InSn₅Sb₆ in P3m1 was studied in r2SCAN+rVV10, where its average interband ε_2 from 800 to 2500 nm equals 100.2, its ⟨σ_abs⟩/V over the 700–1350 nm band for a small sphere in H₂O equals 1.6 μm² per μm³ and its ⟨σ_abs⟩/V over the 400–700 nm band for a small sphere in H₂O equals 6.1 μm² per μm³.
Na₃Pd in Pnma was studied in r²SCAN, where its average interband ε_2 from 800 to 2500 nm equals 21.6, its ⟨σ_abs⟩/V over the 700–1350 nm band for a small sphere in H₂O equals 8.1 μm² per μm³ and its ⟨σ_abs⟩/V over the 400–700 nm band for a small sphere in H₂O equals 60.9 μm² per μm³.
Within r²SCAN, Pr₂CuSn₄ in Pnma is found to have an average interband ε_2 from 800 to 2500 nm of 37.1, a ⟨σ_abs⟩/V over the 700–1350 nm band for a small sphere in H₂O of 5.1 μm² per μm³ and a ⟨σ_abs⟩/V over the 400–700 nm band for a small sphere in H₂O of 14.9 μm² per μm³.
Within r²SCAN, CaNbN2 in R-3m is found to have an average interband ε_2 from 800 to 2500 nm of 2.1, a ⟨σ_abs⟩/V over the 700–1350 nm band for a small sphere in H₂O of 18.6 μm² per μm³ and a ⟨σ_abs⟩/V over the 400–700 nm band for a small sphere in H₂O of 14.5 μm² per μm³.
Within r²SCAN, CrB-type scandium monosilicide in Cmcm is found to have an average interband ε_2 from 800 to 2500 nm of 19.2, a ⟨σ_abs⟩/V over the 700–1350 nm band for a small sphere in H₂O of 7.7 μm² per μm³ and a ⟨σ_abs⟩/V over the 400–700 nm band for a small sphere in H₂O of 12.8 μm² per μm³.
Within r²SCAN, PaMn₂ in Fd3̄m is found to have an average interband ε_2 from 800 to 2500 nm of 63.1, a ⟨σ_abs⟩/V over the 700–1350 nm band for a small sphere in H₂O of 2.5 μm² per μm³ and a ⟨σ_abs⟩/V over the 400–700 nm band for a small sphere in H₂O of 9.9 μm² per μm³.